Computed values

formula	symmetry	case	functional	result
cubic VGa$_{4}$	Im-3m, No. 229	-	DFT-r2SCAN	a 5.757 Å; density 5.740 g/cm^3; ⟨d$_{NN}$⟩ 2.493 Å; avg. distance from Ga to its 2 NNs 2.493 Å
Hf2Ti3VN6	Pm	-	DFT-r2SCAN	a 4.359 Å; unit-cell parameter b 4.355 Å; cell parameter along the c axis 6.865 Å
C54-TiSi$_{2}$	-	Pd substitutional on Si ($\mathrm{Pd_{Si}}$), site fraction 1/24	DFT-r2SCAN	a 4.794 Å; unit-cell parameter b 8.241 Å; cell parameter along the c axis 8.574 Å; mean distance between the dopant and its 10 nearest neighbours 2.676 Å; lattice volume change on a per-atom basis 1.137 %
monoclinic LaRhSi$_{2}$	C2/c, No. 15	Y substitutional on La ($\mathrm{Y_{La}}$), site fraction 1/8	DFT-r2SCAN	a 4.320 Å; unit-cell parameter b 16.91 Å; cell parameter along the c axis 4.190 Å; mean distance between the dopant and its 15 nearest neighbours 3.233 Å; lattice volume change on a per-atom basis -1.071 %